Computed values

Formula & Space group & Case & Method & Remark & Result \\
\hline
Ir_i in amorphous In$_2$O$_3$ & - & electron chemical potential at midgap & HSE06 on r2SCAN geometries & not checked against measurements; a learned potential made the glass; no lower charge was tried; the cell was lower at charge 0, +1, +2 and +3, which isn't counted; charge or spin leaves the guest in some cells; an electronic state is unsure & stable charge state q -1 e \\
gas-phase dissociative electron attachment e⁻ + Ge(NH2)(dmamp) → Ge(NH2)⁻ + dmamp & - & dmamp: 1-dimethylamino-2-methyl-2-propoxo & ωB97M-V//ωB97X-D3(BJ) & not checked against measurements & thermodynamic threshold (T = 0 K) 3.97 eV \\
bare Rh(111) & - & ordered monolayer of the alcohol C4H10O (R-OH → RO* + ½ H2, R = butyl), 4.02 molecules per nm², 1 per cell & r2SCAN+rVV10 on rev-vdW-DF2 geometries & this kind of calculation missed its lab check; such changes were mostly too negative & Φ$_{coated}$ − Φ$_{uncoated}$ -1.97 eV \\
Mo(cyclo[CCHCHCHCH]) adsorbed on Mo/Si-terminated tetragonal MoSi2(110) & - & - & r2SCAN+rVV10//rev-vdW-DF2 & the same calculation in rev-vdW-DF2 missed its lab check & E$_{form}$ (ref. Mo(s), CH$_4$(g), H$_2$(g)) 6.29 eV \\
gas-phase abstraction Mo(PhMe)2 + OH → Mo(cyclo[C(CH2)CHCHCHCHCH])(PhMe) + H2O & - & - & transition-state theory with Eckart tunneling on PBE0-D3(BJ)//ωB97X-D3(BJ) & not checked against measurements; in ωB97M-V at 300 °C it's limited by collisions, so only an upper bound; overstated, as the saddle lies below the reactants & log10 k at 100 °C (high-pressure limit, k in cm³ molecule⁻¹ s⁻¹) -9.3; log10 k at 200 °C (high-pressure limit, k in cm³ molecule⁻¹ s⁻¹) -9.2; log10 k at 300 °C (high-pressure limit, k in cm³ molecule⁻¹ s⁻¹) -9.2; log10 k at 400 °C (high-pressure limit, k in cm³ molecule⁻¹ s⁻¹) -9.1 \\
t-HfO$_2$ (112) slab in vacuum (P42/nmc, 8 cation layers) & - & indexed with a = 3.6 Å, b = 3.6 Å, c = 5.2 Å, 1 × (O → 2 Cl) per 36 Å² surface cell on each side & r2SCAN on r2SCAN+rVV10 geometries & not checked against measurements; the bare film is only metastable; it may have no barrier to the lower form; only metastable & oxygen-to-chlorine substitution energy of the bare film per O replaced by 2 Cl (reactant HCl, byproduct H$_2$O, negative if favorable) -2.855 eV \\
beta-Ga$_2$O$_3$ & C2/m & Hf substituting for Ga neighboring a Ga vacancy, at Ga sites with 4 O neighbors (average 1.84 Å) and 4 O neighbors (average 1.84 Å), spin moment 2 μB in the +2 charge state and 1 μB in the +1 charge state & DD-r2SCAN & one charge is never the lowest (negative U); the pair isn't bound at some charges; one vibration describes it poorly; such values missed their lab check & mean number of phonons emitted (Huang–Rhys factor) on relaxing in charge state +2 from the charge +1 geometry 68; ħΩ (charge +2, +2/+1 configuration coordinate) 21 meV; mean number of phonons emitted (Huang–Rhys factor) on relaxing in charge state +1 from the charge +2 geometry 80; ħΩ (charge +1, +2/+1 configuration coordinate) 31 meV; PL FWHM (0 K, electron capture, initial charge +2) 0.51 eV \\
ZnTe & F-43m & P on Te's site, in its lowest form at each charge & DD-r2SCAN & not checked against measurements & relaxation volume in charge state -1 with the Fermi level at the valence band maximum -21.0 Å3; trace of the relaxation volume tensor for q = -1, E$_F$ at the CBM -37.9 Å3; slope of defect formation energy vs. (001) biaxial tensile strain, charge state -1, Fermi level at VBM 61 meV/%; strain derivative of the defect formation energy under uniaxial tension along [110], charge state -1, Fermi level at the VBM 30 meV/% \\
TaN(100) (cubic, clean, distorted) & - & O atom (in OS; bonded to S, and to Ta of the surface) of reacted SOCl2 (split into OS (on Ta) and 2 × Cl (on Ta)), θ = 0.65 nm⁻² & RPBE ΔSCF on r2SCAN+rVV10 geometries & its lab check passed, but had no case like this; the thin slab distorts; the surface is metastable, as it has a lower form; the slab is probably too thin, so it may be 0.4 eV off; other products may be lower & O 1s core-level binding energy (CLBE, Fermi-level reference, aligned to one measured peak) 530.76 eV \\
vacant Ga site with added H near the interface between amorphous HfO$_2$ and the amorphous InGaZnO$_4$ beneath it & - & depth in a-InGaZnO$_4$ = 1.0 Å, relative to interface 1 & HISS & one site in one model; includes a wider rearrangement of the stack; an unsure charge correction; a broken-symmetry spin state; its depth differs with its charge; the same calculation in HSE06 missed its lab check & +4/+1 trap level above the valence band edge of amorphous InGaZnO$_4$ 1.80 eV \\
Ru_3 cluster on the clean m-WO$_3$(001) surface & - & minimum-energy configuration found, non-reacted with the surface & PBEsol & the same calculation in r2SCAN+rVV10 missed its lab check; an atom lies within the surface; may include a change of the surface itself & energy cost of splitting off one atom as an isolated adatom 0.36 eV \\
a shorted capacitor of polar (Pca21) ZrO2 (001) between W(110) electrodes & - & 8 cation planes thick, bcc W strained to fit the film, abrupt single-domain model, polarization counted from cubic fluorite, with 1/2 O removed and 1/2 F added for each outermost cation at its top interface & TASK on r2SCAN+rVV10 geometries & not checked against measurements; such voltages were far off in lab checks, mostly with the wrong sign & built-in bias V$_{bi}$ (TE minus BE electron barrier, D = 0) -0.27 V \\
orthorhombic Pca2₁ ZrO$_2$ & - & (011) film at +2% in-plane biaxial strain, single-domain switching via the tetragonal structure & PBEsol & the same calculation in r2SCAN+rVV10 missed its lab check; real films switch at far lower fields & ideal coercive field from the steepest point of the switching energy profile, forward 10.4 MV/cm; backward-switching intrinsic E$_c$, from the steepest gradient of the energy–polarization path 10.4 MV/cm \\
reaction IrCp(CO)2* → Ir(CO)2* + (Cp)* on Ir(211) precovered with 7.7 NH per nm² & - & surface cell area 1.82 nm² & rev-vdW-DF2 & this method missed its lab check on clean surfaces' barriers; the barrier may be too high, as the path starts above the reactants' lowest state & activation energy (E$_a$) relative to the adsorbed reactant state 0.50 eV; transition-state energy relative to the gas-phase reactant -2.30 eV \\
Si & Fd-3m & interstitial As at the perfect 60° dislocation, Burgers vector 1/2⟨110⟩, line along ⟨110⟩, glide plane (111), core structure: glide set, with a 5/7 ring and its core atoms paired along the line, one defect per 15.4 Å of line & HSE06 on r2SCAN geometries & the same calculation in r2SCAN missed its lab check & defect–dislocation binding energy for q = 0, positive for attraction 2.81 eV; defect–dislocation binding energy for q = -1, positive for attraction 2.91 eV \\
cubic BAs & F-43m & vanadium substituting for B & r2SCAN with HSE06 band edges & such peaks were too low in GaN; this method missed its lab check on levels & vertical emission energy for radiative hole capture by the -1 state 0.98 eV \\
amorphous Ga-Zn mixed oxide with a molar Ga-to-Zn ratio of 5:1 & - & Ga atom (bonded to 4 O at 1.79 to 1.88 Å), sample 3, generated by quenching, no defect introduced & HSE06 on r2SCAN geometries & such values missed their lab check; a learned potential made the glass & ⁷¹Ga C_Q 15.2 MHz \\
amorphous In-Zn mixed oxide with a molar In-to-Zn ratio of 1:1 & - & O atom (bonded to 2 In and 2 Zn; 2.75 Å from the defect) at an O vacancy (charge +2; the missing O was bonded to 2 In and 2 Zn; nearest metals In at 2.2 Å, Zn at 2.3 Å, Zn at 2.5 Å, In at 2.7 Å and Zn at 2.9 Å) & r2SCAN & not checked against measurements; a learned potential made the glass; includes a lasting rearrangement of the glass; without the cell's charged background, about 0.2 eV higher per unit of positive charge; with the core hole its sign may differ & initial-state O 1s core-level binding energy shift relative to the O average in the defect-free film 0.38 eV; O 1s binding energy shift without final-state effects, relative to the same atom in the absence of the defect 0.07 eV \\
β-Si$_3$N$_4$(0001) with 6.0 NH$_2$/nm² and 6.0 NH/nm² & - & band of the scissor of NH2 bonded to Si (2 modes per cell) at the reacting site after the step N-H* + Si(nPr)(OMe)3 → N-Si(nPr)(OMe)2* + MeOH, cell area 1.5 nm² & r2SCAN+rVV10 & such values missed their lab check in r2SCAN+rVV10; the product may have lower forms & harmonic vibrational frequency (intensity-weighted average) 1529 cm-1; harmonic wavenumber after deuteration (H → D) 1148 cm-1 \\
gaseous PH2(NHMe) & - & name: (methylamino)phosphine & binary-encounter-Bethe (BEB) theory on G0W0 levels//ωB97X-D3(BJ) & not checked against measurements & electron ionization (EI) cross-section peak energy 68 eV \\
SiO2 on Si3N4 & - & N atom (bonded to 2 Si at 1.68 to 1.72 Å and 1 Al at 1.86 Å; bonded to the added Al; 2.9 Å into the amorphous Si3N4 from the interface) at a Si dangling bond (backed by three N) with Al in place of the Si (charge -1; spin moment 1 μB; 2.1 Å into the amorphous Si3N4 from the interface) in a stack & PBEsol ΔSCF on HSE06 geometries & atoms' shifts narrowly missed their lab check; one small model of the interface; the mean of any spin-split line & ΔE$_B$(N 1s) referenced to the average line position inside the a-Si$_3$N$_4$ layer without the defect -1.62 eV \\
gaseous SiH2F & - & name: fluorosilyl radical & binary-encounter-Bethe (BEB) theory on G0W0 levels//ωB97X-D3(BJ) & not checked against measurements & total electron-impact ionization cross section Q$_{ion}$(10 eV) 0.0726 Å²; total electron-impact ionization cross section Q$_{ion}$(12 eV) 0.281 Å²; total electron-impact ionization cross section Q$_{ion}$(15 eV) 0.702 Å²; total electron-impact ionization cross section Q$_{ion}$(20 eV) 1.70 Å²; total electron-impact ionization cross section Q$_{ion}$(30 eV) 3.31 Å²; total electron-impact ionization cross section Q$_{ion}$(50 eV) 4.60 Å² \\
initially bare 4H-SiC(11-20), after adsorbing 3.7 H per nm² & - & reaction H(g) → H(surface), 1.07 nm² cell & RPBE//r2SCAN+rVV10 & r2SCAN+rVV10 missed its lab check on metals & integral reaction energy at this coverage, averaged from zero coverage -3.39 eV \\
amorphous In-Ga mixed oxide with a molar In-to-Ga ratio of 1:5 & - & Ga atom (neighbours O at 1.83, 1.86, 1.91 and 1.93 Å; nearest metal Ga at 2.72 Å; 2.26 Å from the defect) at an O vacancy (charge +2; the missing O was bonded to 3 Ga; nearest metals Ga at 1.8 Å, Ga at 2.3 Å, Ga at 2.4 Å, Ga at 2.5 Å and In at 3.5 Å) & HSE06 on r2SCAN geometries & such values missed their lab check; a learned potential made the glass & ⁷¹Ga C_Q 33.7 MHz; EFG tensor asymmetry 0.39 \\